Computed values

PBEsol (partly with r²SCAN force constants) + T-matrix and Boltzmann transport run on alpha-GaN, Cl_{i}, charge +1, no free-carrier scattering, 1e20 defects/cm³, averaged over directions (remark: the same calculation in r2SCAN missed its lab check on dopants that give free carriers; the defect's scattering is probably a little low) finished: κ_lat at 300 K with defect-induced IFC changes alone (defect mass set to zero) = 73.4 W/m·K
RPBE//r²SCAN+rVV10 run on initially bare m-WO3(001) after substitution of 2.8 O/nm² by 2 Cl per O removed, 1.08 nm² cell finished: vacuum potential energy step change from the unmodified surface, relative to the deep-slab potential = 0.42 eV
rev-vdW-DF2 run on Ti(N(CH3)2)Cl2 on Si/Ti-terminated Ti5Si3(0001) (remark: this method missed its lab check; the program warned about an electronic state) finished: reaction energy of formation from solid titanium and the gases CH4, NH3, HCl and H2 = -4.54 eV
transition-state theory on HSE06-D3(BJ)//r²SCAN+rVV10 run on bare AlAs (110) surface, reaction GaCl3(g) → GaCl2* + Cl* (dissociative adsorption; GaCl2 goes to the As atom and Cl to the Al atom) at two bonded surface atoms (bare Al and bare As), 1.36 nm² cell (remark: r2SCAN+rVV10 missed its lab check on barriers; the saddle may be that of another motion) finished: log10 of the rate constant (s⁻¹) for reaction from the adsorbed state at 400 °C = 7.7, log10 of the rate constant (s⁻¹) for reaction from the adsorbed state at 550 °C = 8.6, log10 of the rate constant (s⁻¹) for reaction from the adsorbed state at 700 °C = 9.3
ωB97M(2) with measured sublimation enthalpies and rev-vdW-DF2's formation energy of the solid run on reaction TiCpCl3(g) + 3 SiH4(g) → TiSi2(s) + CpH(g) + SiCl2(g) + 5 H2(g) + HCl(g) (remark: the same calculation in ωB97M-V missed its lab check) finished: 298 K reaction enthalpy = 2.40 eV
LAK on r²SCAN geometries run on Zn-doped Ge (Fd-3m, 3.4×10²⁰ cm⁻³, 0.781 at.% substitutional Zn), periodic array of neutral dopants, at the undoped r2SCAN lattice, no spin-orbit coupling, conduction band edge taken at L (remark: the same calculation in HSE06 missed its lab check; the mass is rough, as the band is strongly mixed) finished: optical effective mass of the valence-band holes = 0.319 mₑ, ωp (unscreened) = 1.72 eV
r²SCAN+rVV10 run on a-HfO2 with OH coverage of 6.7 nm⁻², O atom (in C4H13HfN2O; bonded to H and Hf; accepting 2 H bonds from O) of the adsorbed product of the step O-Hf(NMe2)3* + H2O → O-Hf(NMe2)2(OH)* + HNMe2 (earlier: Hf(NMe2)4 binds at O-H and loses NMe2 as HNMe2), coverage 0.84 per nm² (remark: one small patch, and a learned potential made the glass; the product may have lower forms) finished: O–H bond length = 0.96 angstrom, O–Hf bond length = 2.10 angstrom, shortest accepted hydrogen-bond distance r(H···A) with O as donor = 1.79 angstrom, vertical distance above the highest heavy atom of the adsorbate-free surface = 0.0 angstrom
r²SCAN+rVV10 run on single sulfur adatom on a bare TaC(100) surface finished: closest Ta separation at the energetically most favourable adsorption site = 2.19 angstrom, perpendicular height over the clean surface's highest atom, in the most favorable site = 2.58 angstrom, Bader partial charge at the energetically preferred site = -0.82 e, adatom local spin magnetic moment, magnitude, by Hirshfeld analysis at the energetically most favorable site = 0.00 μB
optB88-vdW//rev-vdW-DF2 run on RhCl(PF3)2 on the (211) surface of rhodium precovered with 7.3 CO species per nm², 1.78 nm² cell (remark: the same calculation in rev-vdW-DF2 missed its lab check on clean surfaces; it may split as it lands; a bond is so stretched that an adsorbate may be little more than its pieces; an adsorbed state may be short-lived) finished: adsorption energy penalty vs. the clean surface (positive = weaker binding) = 0.96 eV
hybrid DFT (HSE06) run on 4H-SiC in P63mc, hexagonal, Al_{Si}-Si_{C} pair, in its lowest form at each charge (remark: not checked against measurements) finished: lowest principal elastic dipole moment at charge 0 (positive sign: defect expands the lattice) = 14.0 eV, median of the three elastic dipole tensor eigenvalues for the defect with charge 0 (positive when the crystal tends to expand) = 30.0 eV, maximum eigenvalue of the elastic dipole tensor Pij for q = 0 (positive = expansive) = 30.0 eV
DFT (r2SCAN) run on amorphous InGaZnO_x (In/Ga/Zn molar ratio 5/1/6), O atom (bonded to 2 In and 2 Zn; to 1 In and 3 Zn without the defect; 2.60 Å from the defect) at interstitial H (charge -1; as H on metal; nearest metals Zn at 1.7 Å, Zn at 1.9 Å, In at 2.3 Å, Zn at 2.5 Å and Zn at 3.1 Å) (remark: not checked against measurements; a learned potential made the glass; usually not the lowest form at this charge; includes a lasting rearrangement of the glass; without the cell's charged background, about 0.2 eV higher per unit of positive charge; with the core hole its sign may differ) finished: O 1s XPS binding energy shift (initial-state approximation) referenced to the mean of all O sites in the defect-free film = -0.08 eV, defect-induced initial-state shift in the O 1s binding energy of the same atom = 0.18 eV
r²SCAN+rVV10 run on a shorted capacitor of polar (Pca21) ZrO2 (001) between Ti-ended TiN(111) electrodes, 8 cation planes thick, rock-salt TiN strained to fit the film, abrupt single-domain model, polarization counted from cubic fluorite, with 1/2 H added for each outermost cation at its top interface, polarized toward the top interface (remark: not checked against measurements; includes any change in the interface's reconstruction) finished: uncorrected ΔEH vs. stoichiometric interface and H2 (0 K) = -0.93 eV per H added